According to HSE06, on the structure from r2SCANh, tetragonal ReNaO4 in No. 88 has an electronic permittivity in HSE06 of 2.83.
At the r2SCAN level, monoclinic Y6C2O2N in No. 12 shows a density of 5.45 g/cm³, an energy above competing phases of 15 meV/atom, a cohesive energy of 6.36 eV/atom and a states at Fermi level of 0.21 per eV per atom.